{"compound": "Pd2PtGe2", "space_group": "Cmc21", "method": "r²SCAN", "4p orbital population per Ge atom (occupied states)": 2.7, "normalized first moment of the occupied Ge 4p projected density of states about E_F [eV]": -4.17}
{"compound": "TiNbGa", "space_group": "P63/mmc", "method": "r²SCAN", "4p orbital population per Ga atom (occupied states)": 2.5, "normalized first moment of the occupied Ga 4p projected density of states about E_F [eV]": -2.56}